DFT results

Cs2PbCe2Se6 (C2/m, #12) was studied in r²SCAN+rVV10, where its energy above the hull (EAH) equals 36 meV per atom, its E_coh per atom equals 4.27 eV/atom, its volumetric mass density equals 5.10 g cm⁻³ and its formation energy with SOC equals -1.565 eV/atom.
Within HSE06, In2HfBr6 (R-3, #148) is found to have a calculated Eg^dir of 3.54 eV, a bandgap calculated with spin–orbit coupling (SOC) of 3.30 eV and a calculated smallest direct gap including spin–orbit coupling (SOC) of 3.50 eV.
Within r2SCAN, La2PdZn4Si3 (P-4m2, #115) is found to have a resistivity–mean free path product along the worst axis of 44.7 ×10⁻¹⁶ Ω m².
ZrTiCu4 (P4/mmm) was studied in r2SCAN, where its D(EF) equals 0.37 per eV per atom.
Na2In2B2P4O16(OH)2 (P2_1/c, #14) was studied in r2SCAN, where its electron occupation of the 5s subshell per indium atom equals 0.5, its indium 5s band centre (filled states only, valence band top at zero) equals -5.96 eV, its electron occupation of the 5p subshell per indium atom equals 0.7, its indium 5p band centre (filled states only, valence band top at zero) equals -4.31 eV, its electron occupation of the 1s subshell per hydrogen atom equals 0.3 and its hydrogen 1s band centre (filled states only, valence band top at zero) equals -6.23 eV.
Cs2PbCdO4 (I-4) was studied in r2SCAN, where its electron DOS effective mass equals 0.42 m0, its NC (300 K) equals 6.7e+18 cm^-3, its energy separation to the next conduction band equals 3.82 eV, its hole effective mass equals 2.4 m0, its DOS effective mass m*_DOS (holes) equals 2.2 m0 and its effective density of states in the valence band at 300 K equals 8.4e+19 cm^-3.
Sc4GaS3 (I4/mmm, #139) was studied in r2SCAN, where its interband part of Im ε(ω) at a photon energy of 0.5 eV equals 26, its interband part of Im ε(ω) at a photon energy of 0.75 eV equals 16, its interband part of Im ε(ω) at a photon energy of 1 eV equals 19, its interband part of Im ε(ω) at a photon energy of 1.25 eV equals 19, its interband part of Im ε(ω) at a photon energy of 1.5 eV equals 17 and its interband part of Im ε(ω) at a photon energy of 2 eV equals 12.
YPdAg2 (Cmcm) was studied in r2SCAN, where its ratio of absorption cross-section to particle volume for a small sphere suspended in water at wavelengths of 400 to 700 nm equals 24 μm²/μm³ and its ratio of absorption cross-section to particle volume for a small sphere suspended in water at wavelengths of 700 to 1350 nm equals 5.0 μm²/μm³.